corundum (aluminum(III) oxide), pair made of hafnium incorporated on the aluminum sublattice and zirconium incorporated on the aluminum sublattice (HfAl–ZrAl), ground-state configuration in each charge state; HSE06 hybrid DFT (remark: not checked against measurements); relaxation volume for q = +1, E$_{F}$ at the VBM: 21.7 Å3; relaxation volume in charge state +1 with the Fermi level at the conduction band minimum: 29.9 Å3
4H-carborundum, pair made of gallium incorporated on the silicon sublattice and interstitial fluorine ($\mathrm{Ga_{Si}}$–$\mathrm{F_{i}}$), ground-state configuration in each charge state; DD-r2SCAN (remark: not checked against measurements); V$_{rel}$ (q = 0): 14.1 Å3; dE_f/dε for biaxial strain in the (001) plane, tension positive, q = 0: -198 meV/%; strain sensitivity of the defect formation energy under [100] uniaxial tensile stress, signed minimum over orientations (q = 0): -94 meV/%; rate of change of the formation energy with uniaxial-stress tensile strain along [100], q = 0, highest value over orientations: -72 meV/%
hafnium(IV) oxide in Pca2$_{1}$, No. 29, pair made of lanthanum incorporated on the hafnium sublattice and tantalum incorporated on the hafnium sublattice (LaHf–TaHf), ground-state configuration in each charge state; HSE06 hybrid DFT (remark: not checked against measurements); V$_{rel}$ (q = 0): 10.9 Å3; dE_f/dε for biaxial strain in the (001) plane, tension positive, q = 0: -209 meV/%; formation energy change per unit tensile strain under [100] uniaxial stress, defect charge 0: -68 meV/%
m-zirconium(IV) oxide, pair made of nitrogen incorporated on the oxygen sublattice and silicon incorporated on the zirconium sublattice (NO–SiZr), ground-state configuration in each charge state; r2SCAN meta-GGA (remark: not checked against measurements); relaxation volume for q = +2, E$_{F}$ at the VBM: 1.4 Å3; relaxation volume in charge state +2 with the Fermi level at the conduction band minimum: 1.7 Å3